Calculated properties

Calculations on an O atom (bonded to 2 In and 1 Zn; to 3 In and 1 Zn without the defect; 3.01 Å from the defect) at an O vacancy (charge 0; the missing O was bonded to 3 In; nearest metals In at 1.3 Å, In at 1.7 Å, In at 3.4 Å, Zn at 3.5 Å and In at 3.5 Å) in amorphous In-Zn-O with In:Zn = 2:1 with r2SCAN meta-GGA (remark: such values missed their lab check; a learned potential made the glass; the structure isn't a minimum in HSE06; it may ionize in a larger cell; includes a lasting rearrangement of the glass) yield a NQCC C_Q for ¹⁷O of 2.48 MHz and an electric-field-gradient (EFG) asymmetry η of 0.48.
With HSE06 on r2SCAN geometries, we obtain for an O atom (bonded to 2 Ga and 1 Zn; 2.74 Å from the defect) at an O vacancy (charge +2; the missing O was bonded to 2 Ga and 1 Zn; nearest metals Ga at 2.7 Å, Ga at 3.2 Å, Ga at 3.3 Å, Zn at 3.4 Å and Ga at 3.5 Å) in amorphous Ga-Zn-O with Ga:Zn = 1:1 (remark: such values missed their lab check; a learned potential made the glass; includes a lasting rearrangement of the glass) a NQCC C_Q for ¹⁷O of 4.95 MHz.